First-principles data

NpSc₂Rb₃Te₆ (C2/m)
functional: r2SCAN+rVV10
magnetization M: 0.00 Bohr magnetons per atom

Fe₂Ge₃ (R-3c)
functional: r2SCAN
magnetization M: 0.00 Bohr magnetons per atom

SnTiSe₂ (P-6m2)
functional: r2SCAN
magnetization M: 0.18 Bohr magnetons per atom

LiAgNpBr6 (P-31c)
functional: r2SCAN+rVV10
magnetization M: 0.33 Bohr magnetons per atom